Calculated properties

neutral Ti–O bond hydrolysis in TiF3–OTi(OH)3 (TiO2 cluster model) in water, hydrolyzed in pure water, 3 more waters included explicitly | r²SCAN-D4/SMD//B3LYP-D4 (remark: this method missed its lab check; includes the metal's uptake of water; the metal may hold too few waters; forms with a further bridge, which can be much lower, were left out) | Gibbs free energy of the reactant complex relative to the separated reactants at 25 °C: -46.3 kJ/mol | ΔG(separated reactants → TS) at 25 °C for Ti–O rupture: 8.7 kJ/mol | Gibbs free energy change from the separated reactants to the product complex at 25 °C: -1.5 kJ/mol
H3O⁺-promoted hydrolysis of the Si–N bond of the Si3N4 model cluster Si(OH)3-NH2 in water, associative pathway, 3 additional explicit waters, etchant concentration 1 mol/L | PBE0-D3(BJ)/SMD//B3LYP-D4 (remark: this method missed its lab check) | Gibbs free energy of the reactant complex relative to the separated reactants at 25 °C: -14.4 kJ/mol | first transition-state free energy referenced to the reactants at infinite separation (silicon–oxygen bond formation, 25 °C): 1.8 kJ/mol | ΔG of the first intermediate (adduct) vs. separated reactants at 25 °C: -9.9 kJ/mol | Gibbs free energy change from the separated reactants to the second intermediate, an adduct, at 25 °C: 0.0 kJ/mol | ΔG(separated reactants → Si-N cleavage TS3) at 25 °C: 14.7 kJ/mol | Gibbs free energy change from the separated reactants to the product complex at 25 °C: -72.9 kJ/mol